Computed values

MgK2SiTeSe3 (Cm) / PBEsol+SOC (remark: doubtful: it includes the strain energy of another functional's geometry) / E_form -0.93 eV per atom
CsPo (P63/mmc) / PET-MAD-S 1.6 (machine-learned potential) / E_form -0.96 eV per atom
Nb6WSi (Pm-3, #200) / BEEF-vdW / E_form -0.19 eV per atom
Ru3Pt2Ni (P3m1) / SevenNet-l3i5 (machine-learned potential) / E_form 0.11 eV per atom
KO3I (P21/m, #11) / GGA-PBEsol / E_form -1.07 eV per atom [observed: formation enthalpy = -1.053 eV/atom (monoclinic, 298 K)]
Ba5Ga (P4/mmm) / GGA-PBEsol / E_form -0.11 eV per atom
Mg3ZnSe2Te2 (R3m, #160) / GGA-PBEsol / E_form -0.89 eV per atom
Zn3N2 (P-3m1, #164) / PET-OMAD-S (machine-learned potential) / E_form 0.18 eV per atom [observed: Zn3N2 (cubic, Ia-3): formation enthalpy = -23 kJ/mol]
Pb5GeSe3S3 (P4/mmm, #123) / PET-MAD-S 1.6 (machine-learned potential) / E_form -0.57 eV per atom
SnGe3C (Imm2, #44) / GGA-PBEsol / E_form 0.35 eV per atom
NbSnPtS6 (P3m1, #156) / LDA (remark: doubtful: it includes the strain energy of another functional's geometry) / E_form -0.71 eV per atom
MoRu4Ge3 (I4/mmm, #139) / PET-OMat-S (machine-learned potential) / E_form -0.07 eV per atom
Eu3ScPt4 (P4/mmm) / HSE / E_form -0.97 eV per atom
RuCuAl4 (C2/m) / r²SCAN / E_form -0.40 eV per atom
Nb2Sn (P63/mmc) / LDA (remark: doubtful: it includes the strain energy of another functional's geometry) / E_form -0.03 eV per atom
In5AlP3Sb3 (P3m1, #156) / GGA-PBEsol / E_form -0.11 eV per atom